Calculations on the (010) surface of Sr3SSe2 in Immm (9.2 Å film) with DFT-r2SCAN yield a calculated band-gap energy of 2.8 eV.
Calculations on orthorhombic LaRh2P2 in Fmmm with DFT-PBEsol yield a density of states within about 0.4 eV of the Fermi energy of 0.391 states/eV per atom.
Calculations on the (100) surface of SrMg2PtIn in I4mm (13.1 Å film) with DFT (LDA) (remark: doubtful: it includes the strain energy of another functional's geometry) yield a γ_surf of 1.0 J m-2.
Calculations on the tetragonal TaPd8(100) surface in I4/mmm (8.2 Å film) with DFT-r2SCAN yield a density of states within about 0.2 eV of the Fermi energy of 0.931 states/eV per atom.
With DFT-PBEsol, we obtain for the neutral Cu interstitial in monoclinic ordered Ba2AuAs0.5P0.5 in P2/m (32-atom cell) (remark: doubtful) a net spin magnetic moment per cell of 0.150 μB and a maximum spin magnetic moment on a single atom of 0.005 μB.
With DFT-r2SCAN, we obtain for tetragonal UFeAs2 in P4/nmm (remark: doubtful: the run may have ended in a false, metastable or unconverged electronic or spin state) a density of states within about 0.4 eV of the Fermi energy of 0.973 states/eV per atom, a spin polarization near the Fermi level of 21.59 % and a maximum spin magnetic moment on a single atom of 0.991 μB.
With r²SCAN+rVV10, we obtain for tetragonal Ti2CoGa in P4/mmm a formation energy per atom of -0.4 eV/atom.
With DFT-r2SCAN, we obtain for hexagonal Zr4GaC2P in P-6m2 a formation energy per atom of -1.1 eV/atom.